Calculated properties

With optB88-vdW//rev-vdW-DF2, we obtain for the reaction MoO2Br2(g) + 3/2 HCHO(g) → Mo(s) + 3/2 CO2(g) + 2 HBr(g) + 1/2 H2O(g) (remark: this method missed its lab check, putting depositions too far uphill) an electronic energy of reaction of 0.39 eV, a free energy change of the reaction at 200 °C, 1 bar of each gas of -0.46 eV, a free energy change of the reaction at 300 °C, 1 bar of each gas of -0.62 eV and a free energy change of the reaction at 400 °C, 1 bar of each gas of -0.78 eV.

With optB88-vdW//rev-vdW-DF2, we obtain for the reaction RuCp2(g) + CH3CH(CH3)OH(g) → Ru(s) + 2 CpH(g) + CH3C(CH2)OH(g) (remark: this method missed its lab check, putting depositions too far uphill) an electronic energy of reaction of 1.16 eV, a free energy change of the reaction at 200 °C, 1 bar of each gas of 0.12 eV, a free energy change of the reaction at 300 °C, 1 bar of each gas of -0.08 eV and a free energy change of the reaction at 400 °C, 1 bar of each gas of -0.27 eV.